Simulation summary

When NiAuIn2 intermetallic in P-3m1 is calculated with PBEsol+DMFT, the highest long-lived on-site d-electron moment in the paramagnetic (PM) phase is 0.034 Bohr magnetons, the largest equal-time local magnetic moment of any d shell is 0.949 Bohr magnetons and the effective mass enhancement is 1.115. When the Ru_{Ga} defect in chalcopyrite CuGaSe2 (1 in 8) is calculated with PBEsol+DMFT, the highest long-lived on-site d-electron moment in the paramagnetic (PM) phase is 0.669 Bohr magnetons and the largest equal-time local magnetic moment of any d shell is 1.596 Bohr magnetons. When the Zn_{Mn} defect in Heusler Co2MnGa in Fm-3m (1 in 8) is calculated with PBEsol+DMFT, the highest long-lived on-site d-electron moment in the paramagnetic (PM) phase is 3.343 Bohr magnetons and the largest equal-time local magnetic moment of any d shell is 3.547 Bohr magnetons. We ran PBEsol+DMFT on the lanthanum nickel platinum oxide La2NiPtO6 in C2/m (remark: not the ground state) and found that its highest long-lived on-site d-electron moment in the paramagnetic (PM) phase is 1.807 Bohr magnetons and its largest equal-time local magnetic moment of any d shell is 1.868 Bohr magnetons. We ran PBEsol+DMFT on the (001) surface plane of molybdenum aluminum sulfide Mo4AlS8 in I-4m2 (9.7 Å film) and found that its highest long-lived on-site d-electron moment in the paramagnetic (PM) phase is 0.227 Bohr magnetons, its largest equal-time local magnetic moment of any d shell is 1.699 Bohr magnetons and its effective mass enhancement is 1.232. When K3NiO2 in P42/mnm is calculated with PBEsol+DMFT, the highest long-lived on-site d-electron moment in the paramagnetic (PM) phase is 1.035 Bohr magnetons and the largest equal-time local magnetic moment of any d shell is 1.190 Bohr magnetons. When the Cr_{S} defect (site 3 of 3) in titanium sulfide TiS3 in P21/m (1 in 24) is calculated with PBEsol+DMFT, the highest long-lived on-site d-electron moment in the paramagnetic (PM) phase is 3.743 Bohr magnetons and the largest equal-time local magnetic moment of any d shell is 3.888 Bohr magnetons. When the (100) surface plane of titanium vanadium oxide Ti2VO4 in Fdd2 (4.7 Å film) is calculated with PBEsol+DMFT, the highest long-lived on-site d-electron moment in the paramagnetic (PM) phase is 0.595 Bohr magnetons, the largest equal-time local magnetic moment of any d shell is 1.678 Bohr magnetons and the effective mass enhancement is 1.867. When the (110) surface plane of titanium iridium oxide TiIrO4 in I41md (6.9 Å film) is calculated with PBEsol+DMFT, the highest long-lived on-site d-electron moment in the paramagnetic (PM) phase is 0.030 Bohr magnetons, the largest equal-time local magnetic moment of any d shell is 1.168 Bohr magnetons and the effective mass enhancement is 1.000. We ran PBEsol+DMFT on the (001) surface plane of MnSbTe in P21/c (11.8 Å film) and found that its highest long-lived on-site d-electron moment in the paramagnetic (PM) phase is 3.043 Bohr magnetons and its largest equal-time local magnetic moment of any d shell is 3.283 Bohr magnetons. We ran PBEsol+DMFT on Ti3Sb in I4/mmm and found that its highest long-lived on-site d-electron moment in the paramagnetic (PM) phase is 0.600 Bohr magnetons and its largest equal-time local magnetic moment of any d shell is 1.753 Bohr magnetons. When the Fe_{Co} defect in strontium cobalt platinum oxide Sr3CoPtO6 in R-3c (1 in 4) is calculated with PBEsol+DMFT, the highest long-lived on-site d-electron moment in the paramagnetic (PM) phase is 3.824 Bohr magnetons and the largest equal-time local magnetic moment of any d shell is 3.847 Bohr magnetons. When the (100) surface plane of Fe5Pd7 intermetallic in C2/m (6.6 Å film) is calculated with PBEsol+DMFT, the highest long-lived on-site d-electron moment in the paramagnetic (PM) phase is 2.987 Bohr magnetons and the largest equal-time local magnetic moment of any d shell is 3.083 Bohr magnetons. We ran PBEsol+DMFT on MnFe4Ni15 intermetallic in P4/mmm and found that its highest long-lived on-site d-electron moment in the paramagnetic (PM) phase is 3.508 Bohr magnetons and its largest equal-time local magnetic moment of any d shell is 3.673 Bohr magnetons. When Pt4Ni4Ga intermetallic in I4/mmm is calculated with PBEsol+DMFT, the highest long-lived on-site d-electron moment in the paramagnetic (PM) phase is 0.269 Bohr magnetons, the largest equal-time local magnetic moment of any d shell is 1.044 Bohr magnetons and the effective mass enhancement is 1.690. When the hafnium titanium germanide HfTiGe in Fmmm is calculated with PBEsol+DMFT, the highest long-lived on-site d-electron moment in the paramagnetic (PM) phase is 0.310 Bohr magnetons, the largest equal-time local magnetic moment of any d shell is 1.662 Bohr magnetons and the effective mass enhancement is 1.257. We ran PBEsol+DMFT on CoAlSi in F-43m and found that its highest long-lived on-site d-electron moment in the paramagnetic (PM) phase is 0.100 Bohr magnetons and its largest equal-time local magnetic moment of any d shell is 1.289 Bohr magnetons. When the Nb_{Ta} defect (site 1 of 2) in 4Hb-TaS2 (1 in 12) is calculated with PBEsol+DMFT, the highest long-lived on-site d-electron moment in the paramagnetic (PM) phase is 0.193 Bohr magnetons and the largest equal-time local magnetic moment of any d shell is 1.685 Bohr magnetons. We ran PBEsol+DMFT on Co substituting for W in Ba2WO5 in Pnma (1 in 4) and found that its highest long-lived on-site d-electron moment in the paramagnetic (PM) phase is 2.529 Bohr magnetons and its largest equal-time local magnetic moment of any d shell is 2.842 Bohr magnetons. When the neutral v_{Se} defect in Ca2Mn2O2SSe in P1 (32-atom cell) is calculated with PBEsol+DMFT, the highest long-lived on-site d-electron moment in the paramagnetic (PM) phase is 4.823 Bohr magnetons and the largest equal-time local magnetic moment of any d shell is 4.842 Bohr magnetons. When Ta3NbFe4Co4Ga4 in P-43m is calculated with PBEsol+DMFT, the highest long-lived on-site d-electron moment in the paramagnetic (PM) phase is 0.553 Bohr magnetons, the largest equal-time local magnetic moment of any d shell is 1.748 Bohr magnetons and the effective mass enhancement is 1.820. When Ni substituting for Mg in MgY2N in P63/mmc (1 in 8) is calculated with PBEsol+DMFT, the highest long-lived on-site d-electron moment in the paramagnetic (PM) phase is 0.005 Bohr magnetons and the largest equal-time local magnetic moment of any d shell is 0.454 Bohr magnetons. We ran PBEsol+DMFT on the Mn_{Si} defect (site 1 of 3) in iron silicide Fe11Si5 in Pm-3m (1 in 10) and found that its highest long-lived on-site d-electron moment in the paramagnetic (PM) phase is 2.733 Bohr magnetons and its largest equal-time local magnetic moment of any d shell is 3.066 Bohr magnetons. When MoGeO2 in R-3m is calculated with PBEsol+DMFT, the highest long-lived on-site d-electron moment in the paramagnetic (PM) phase is 0.134 Bohr magnetons, the largest equal-time local magnetic moment of any d shell is 1.634 Bohr magnetons and the effective mass enhancement is 1.127.